DFT results

* HgTl (Pm-3m), (110)-oriented surface, 8.0 Å thick film: LDA (VWN) electronic density of states near the Fermi level (within about 0.2 eV) 0.538 states/eV per atom
* Ni5CuAl4 (P4/mmm), (101) surface, 11.3 Å film: r²SCAN work function Φ 4.26 eV
* LaY5Sb6 (C2/m), (010) surface, 6.5 Å film: GGA-PBEsol calculated E_g 0.00 eV
* ZrTiAs2 (R3m), neutral As-on-Zr antisite, 28-atom cell, from the pure elements: HSE06 (remark: doubtful: it includes the strain energy of another functional's geometry) formation energy E_f 3.44 eV
* Mg₆Ir₂Rh (P-3m1): r²SCAN calculated E_g 0.00 eV
* Sc₃Pt₂Al (Immm), (100)-oriented surface, 5.3 Å thick film: r²SCAN electronic density of states near the Fermi level (within about 0.2 eV) 0.690 states/eV per atom
* fcc Cu, substitutional antimony, sublattice concentration 1/27: mBEEF (remark: doubtful: it includes the strain energy of another functional's geometry) ΔE_sub 0.38 eV
* Ti2IrCo (R-3m), Pt substituting for Co, 1 in 8: GGA-PBEsol electronic density of states near the Fermi level (within about 0.4 eV) 0.912 states/eV per atom, spin polarization P close to the Fermi level -1.09 %, total magnetic moment per cell 0.921 Bohr magnetons, largest on-site spin moment 1.238 Bohr magnetons
* TiMo₂Al (F-43m), (110)-oriented surface, 6.6 Å thick film: PET-OMat-S (machine-learned potential) specific surface energy 2.06 J/m^2
* LaAu₂Zn₂ (I4/mmm), neutral missing gold atom, 25-atom cell, chemical potentials of the pure elements: r²SCAN-L (remark: doubtful: it includes the strain energy of another functional's geometry) formation energy E_f 1.34 eV
* Sc₃CoZn₂ (P4/mmm), (110)-oriented surface, 4.5 Å thick film: GGA-PBEsol work function Φ 3.56 eV
* AlSn₄ (Ccce), (001)-oriented surface, 13.2 Å thick film: HSE06 (remark: doubtful) electronic density of states near the Fermi level (within about 0.2 eV) 0.404 states/eV per atom